First-principles data

formula; symmetry; system; functional; result
tetragonal NbAg intermetallic; P4/nmm; ε_biax = +1% in the (001) plane, all other strains zero; r²SCAN; "mean distance to the nearest neighbour 2.808 Å; shortest distance from Ag to its first shell of neighbours 2.830 Å; longest distance from Ag to its first shell of neighbours 3.456 Å"
hexagonal CaKCO₃F; P6̄m2; ε_biax = +2% in the (0001) plane, all other strains zero; r²SCAN; "mean distance to the nearest neighbour 1.779 Å; shortest distance from K to its first shell of neighbours 2.809 Å; longest distance from K to its first shell of neighbours 2.995 Å"
rhombohedral indium scandium aluminum nitride (In₂ScAl₂N₅); R3m; in the unit cell of In₂GaAl₂N₅; GGA-PBEsol; "mean distance to the nearest neighbour 1.954 Å; mean distance from the Sc site to its 4 nearest neighbours 2.033 Å"
NaLiTa2O6; R3; -3% biaxial strain in the (10-10) plane, other dimensions held; GGA-PBE; "mean distance to the nearest neighbour 1.972 Å; shortest distance from Li to its first shell of neighbours 2.083 Å; longest distance from Li to its first shell of neighbours 2.301 Å"
PtPb4; Ccce; on the lattice of PtSn4; r²SCAN; "mean distance to the nearest neighbour 2.789 Å; mean distance from the Pb site to its 4 nearest neighbours 2.931 Å"
tetragonal SbVO₄; I4̄m2; in the unit cell of SbTaO₄; GGA-PBEsol; "mean distance to the nearest neighbour 1.991 Å; mean distance from the V site to its 6 nearest neighbours 1.975 Å"
MoC; P63/mmc; on the lattice of MoN; GGA-PBE; "mean distance to the nearest neighbour 2.178 Å; mean distance from the C site to its 6 nearest neighbours 2.178 Å"
rhombohedral cadmium zinc oxide (Cd₃Zn₂O₅); R3̄m; uniaxially strained by +2% along [0001], zero transverse strain; GGA-PBE; "mean distance to the nearest neighbour 2.281 Å; shortest distance from Cd to its first shell of neighbours 2.370 Å; longest distance from Cd to its first shell of neighbours 2.388 Å"